First-principles data

Q: What does DFT-r2SCAN give for triclinic intermetallic Pd7In5 (P-1)?
A: The formation energy is -0.56 eV/atom.

Q: What does DFT-r2SCAN give for rock-salt lithium bromide (Fm-3m)?
A: The bulk modulus B_0 is 28 GPa.
When it is measured, the bulk modulus is 24.1 GPa (ultrasonic).

Task: estimate the r²SCAN+rVV10 result for triclinic Na19Sm13Bi8O40 (sodium samarium bismuth oxide) (P1).
Answer: mean atomic volume 14.8 A^3/atom

Q: What does r²SCAN+DMFT at 600 K with a fixed double counting, paramagnetic give for orthorhombic intermetallic Co2Pd5Pt2Sn (Cmmm) (double counting: fixed, bands: r2scan, kelvin: 600)?
A: The gap in the paramagnetic DMFT spectral function is 0.0 eV, the largest long-lived local moment of the paramagnet along a single axis from dynamical mean-field theory is 1.59 μB and the largest DMFT instantaneous local moment m_inst along the spin quantisation axis is 1.89 μB.

Task: estimate the r²SCAN+U result for monoclinic CrOsO4 (chromium osmium oxide) (P2/c).
Answer: bulk modulus B_0 225 GPa

Task: estimate the r²SCAN+DMFT at 600 K with a fixed double counting result for W6Co6Si (R-3m) (double counting: fixed, bands: r2scan, kelvin: 600).
Answer: proportion of states on the magnetic ions at the poorer edge of the DMFT band gap, defined as 0 if the gap is absent or set by a broad band 0.00 %

Q: What does DFT-r2SCAN give for tetragonal intermetallic CrMn2Pd (I4/mmm)?
A: The maximum local magnetic moment is 3.96 μB, the spontaneous magnetization is 0.89 T, the magnitude of the spin polarization at the Fermi level is 8 % and the E(lowest non-FM order) − E(FM) is -541 meV per magnetic atom.

Task: estimate the DFT-r2SCAN result for β-B2O3 (Cmc21).
Answer: theoretical density 3.10 g cm⁻³ and E_coh 6.71 eV/atom
When B2O3 (Cmc21) is measured, the density is 3.11 g/cm³ (B2O3-II). When B2O3 (phase not stated) is measured, the cohesive energy is 3145.7 kJ/mol (298.15 K, enthalpy of atomisation at 298 K).

Task: estimate the DFT-r2SCAN result for monoclinic Sr2AlSbO5 (P21).
Answer: calculated band gap E_g 3.69 eV

Task: estimate the a photovoltaic cell's simulation (drift-diffusion, with HSE06's gap and AMSET on r²SCAN's bands) result for orthorhombic CdZnS2 (cadmium zinc sulfide) (Pna21) (light: 405, lifetime: 1, gap: HSE06, bands: semilocal).
Answer: laser power converter efficiency at a wavelength of 405 nm 62.2 %, PV cell open circuit voltage under laser light (λ = 405 nm) 2.20 V, short-circuit current density J_sc normalized to laser irradiance at 405 nm 321 mA/W and fill factor under 405 nm laser illumination 88 %

Q: What does r²SCAN+U give for hexagonal ZnCo3Sb4O14 (P63)?
A: The mean atomic volume is 12.8 A^3/atom.

Task: estimate the r²SCAN+rVV10 result for monoclinic SbAsSe4 (P21).
Answer: formation energy -0.17 eV/atom

Q: What does r²SCAN+rVV10 give for tetragonal SnS3 (tin sulfide) (P-421m)?
A: The formation energy is -0.08 eV/atom.

Q: What does DFT-r2SCAN give for rhombohedral Y16O21(O2)3 (R3) (non-spin-polarized)?
A: The formation energy is -3.54 eV/atom.

Task: estimate the DFT-r2SCAN result for tetragonal Rb2GeF6 (rubidium hexafluorogermanate) (I-42m).
Answer: theoretical density 2.85 g cm⁻³, energy relative to competing phases 420 meV per atom and E_coh 3.77 eV/atom

Q: What does r²SCAN+U give for monoclinic AgCuFeCrO4 (P2/m)?
A: The theoretical density is 6.09 g cm⁻³ and the energy relative to competing phases is 30 meV per atom.

Q: What does DFT-r2SCAN give for monoclinic Al2Si2O7 (C2/m)?
A: The shear modulus is 76 GPa and the Young's modulus (Y) is 202 GPa.

Task: estimate the DFT-r2SCAN result for Mg4In5Ga3 (P-43m).
Answer: net magnetization 0.00 Bohr magnetons per atom

Q: What does r²SCAN+U give for Ba3Ti4O9 (C2) (remark: not an altermagnet)?
A: The transport spin polarization for the optimal current direction is 0.00 %, the max. AM spin splitting is 0.00 eV and the average altermagnetic spin splitting is 0.000 eV.

Task: estimate the r²SCAN+rVV10 result for monoclinic P12O25 (P21/m).
Answer: shear modulus 38 GPa and Young's modulus (Y) 91 GPa

Q: What does r²SCAN0 give for rhombohedral LaSmTh2O6 (lanthanum samarium thorium oxide) (R-3m)?
A: The formation energy is -3.79 eV/atom.

Q: What does r²SCANh give for monazite-type lanthanum vanadate (non-spin-polarized)?
A: The formation energy is -3.30 eV/atom.

Q: What does DFT-r2SCAN give for tetragonal LiHoCdP2 (lithium holmium cadmium phosphide) (I-4m2) (remark: 4f moments left out)?
A: The net magnetization is 0.00 Bohr magnetons per atom.

Q: What does DFT-HSE06 give for Sr5V3O12F (P63/m)?
A: The formation energy is -3.07 eV/atom.